Q: What does r²SCAN give for LiPtRhO4 (Imma)?
A: The shear modulus is 55 GPa and the Young's modulus is 144 GPa.

Q: What does r²SCAN give for the (102) surface of BeAu2SiTe4 (I-4)?
A: The surface energy is 0.26 J/m2.

Task: estimate the r²SCAN result for Cu4Zn (I4/m).
Answer: energy of formation -0.06 eV/atom

Task: estimate the r²SCAN+rVV10 result for AlGe2Si2As (Pmn2_1).
Answer: bulk modulus 83 GPa

Task: estimate the r²SCAN result for Cs2SrGeO4 (I-4).
Answer: net moment 0.00 μB/atom

Task: estimate the r²SCAN result for Be4B6O13 (I-43m).
Answer: shear modulus 148 GPa and Young's modulus 360 GPa

Task: estimate the r²SCAN result for Ru2VGa (Fm-3m).
Answer: density 10.06 g/cm³, energy above competing phases -146 meV/atom, cohesive energy 5.57 eV/atom and states at Fermi level 0.13 per eV per atom

Q: What does HSE give for potassium zinc cyanide (Fd-3m)?
A: The calculated least direct gap is 7.89 eV.

Task: estimate the r²SCAN0 result for Ba2Hg(BO3)2 (Aea2) (remark: without LO-TO splitting).
Answer: top optical phonon 1415 cm-1

Q: What does HSE give for InPaO3 (Pm-3m)?
A: The electronic permittivity is 5.71, the lowest optical vibration at Γ is -29 cm⁻¹ and the highest vibration at Γ, with the longitudinal shift is 628 cm⁻¹.

Q: What does HSE give for CrF2 (P21/c) (temperature: 300) (remark: without scattering by spins)?
A: The lattice thermal conductivity in its best direction at 300 K by the Boltzmann equation in HSE06 is 9.74 W/(m K), the mean lattice thermal conductivity with one isotope of each element at 300 K by the Boltzmann equation in HSE06 is 5.65 W/(m K), the lattice thermal conductivity along a at 300 K by the Boltzmann equation in HSE06 is 6.50 W/(m K), the lattice thermal conductivity along b at 300 K by the Boltzmann equation in HSE06 is 5.13 W/(m K) and the lattice thermal conductivity along c at 300 K by the Boltzmann equation in HSE06 is 4.22 W/(m K).

Task: estimate the r²SCAN result for NaAg2Tl (Pmma).
Answer: shear modulus 13 GPa and Young's modulus 36 GPa

Task: estimate the r²SCAN result for GaAlSnO5 (Cm).
Answer: net moment 0.00 μB/atom

Task: estimate the r²SCAN result for GeSi7As6 (C2/m).
Answer: density 3.50 g/cm³ and cohesive energy 3.92 eV/atom

Q: What does r²SCAN give for ThOs4As9P3 (R3)?
A: The bulk modulus is 154 GPa.

Task: estimate the r²SCAN+U result for FePd9O10 (P2/m).
Answer: shear modulus 34 GPa and Young's modulus 95 GPa

Q: What does r²SCAN give for Ir3Sn2Ge (P-62m)?
A: The energy of formation is -0.25 eV/atom.

Q: What does r²SCAN give for TiWO5 (Cm)?
A: The density is 5.62 g/cm³, the energy above competing phases is 97 meV/atom and the cohesive energy is 6.49 eV/atom.

Task: estimate the GGA-PBEsol result for Cs3KO (P6_3/mmc).
Answer: density 2.45 g/cm³, energy above competing phases 10 meV/atom and states at Fermi level 0.16 per eV per atom

Task: estimate the r²SCAN, without spin-orbit coupling, over all directions result for Bi2WO6 (Pbcn).
Answer: mean electron mass 2.61 m_e

Q: What does a photodiode's simulation (drift-diffusion, with HSE06's gap and carriers and r²SCAN's spectrum) give for Ba3CaMg5Bi6 (Cm)?
A: The photodiode bandwidth is 21.02 GHz, the bandwidth-efficiency product is 20.12 GHz, the saturation current density is 1682.1 A/cm² and the quantum efficiency at 980 nm is 96 %.

Task: estimate the r²SCAN+rVV10 result for the (01-18) surface of CdZnS2 (R3m).
Answer: surface energy 0.59 J/m2

Q: What does r²SCAN with independent particles and HSE06's gap, where absorption reaches 1 per μm give for InAl3Te6 (Pm) (gap: HSE06, wavelength: 589, thickness: 500) (remark: 0.30 eV above the gap)?
A: The photon energy at which absorption reaches 1 per μm is 1.79 eV.

Q: What does r²SCAN+rVV10 give for Si3C13 (P2)?
A: The density is 2.84 g/cm³, the energy above competing phases is 303 meV/atom, the cohesive energy is 6.99 eV/atom and the states at Fermi level is 0.05 per eV per atom.

Q: What does HSE06+D3 give for Ga5As5H5I2BrCl2 (Pmn2_1)?
A: The energy of formation is -0.41 eV/atom.

Q: What does r²SCAN give for Hf3Zr2NbN6 (C2/m)?
A: The shear modulus is 156 GPa and the Young's modulus is 394 GPa.

Q: What does r²SCAN give for Ti3Bi (Pm-3n)?
A: The net moment is 0.66 μB/atom.

Task: estimate the r²SCAN result for CaLa2Ga4As4O2 (P-3m1) (temperature: 300).
Answer: lattice thermal conductivity in its best direction at 300 K by the Boltzmann equation in r2SCAN 8.51 W/(m K), mean lattice thermal conductivity with one isotope of each element at 300 K by the Boltzmann equation in r2SCAN 7.26 W/(m K), share of the heat-carrying phonons' scattering that is by four-phonon collisions at 300 K by the Boltzmann equation in r2SCAN 4.8 %, free path beyond which half of the heat is carried at 300 K by the Boltzmann equation in r2SCAN 38.0 nm, lattice thermal conductivity along a at 300 K by the Boltzmann equation in r2SCAN 8.51 W/(m K) and lattice thermal conductivity along b at 300 K by the Boltzmann equation in r2SCAN 8.51 W/(m K)

Q: What does r²SCAN give for Na3HTe (P6_3/mmc)?
A: The lattice thermal conductivity along a at 300 K by the Boltzmann equation in r2SCAN is 1.05 W/(m K), the lattice thermal conductivity along b at 300 K by the Boltzmann equation in r2SCAN is 1.05 W/(m K), the lattice thermal conductivity along c at 300 K by the Boltzmann equation in r2SCAN is 1.66 W/(m K), the free path beyond which half of the heat is carried at 300 K by the Boltzmann equation in r2SCAN is 4.3 nm, the mean lattice thermal conductivity with one isotope of each element at 300 K by the Boltzmann equation in r2SCAN is 1.26 W/(m K) and the share of the heat-carrying phonons' scattering that is by four-phonon collisions at 300 K by the Boltzmann equation in r2SCAN is 14.0 %.

Q: What does r²SCAN+rVV10 give for Y15Bi4Mg5AsSe15 (010) (Pmm2)?
A: The surface energy is 0.63 J/m2.

Q: What does r²SCAN give for YBiO4 (P2/c)?
A: The calculated band gap is 1.15 eV.

Q: What does r²SCAN+rVV10 give for Sc2Ge2Se5 (P-3m1)?
A: The shear modulus is 25 GPa and the Young's modulus is 63 GPa.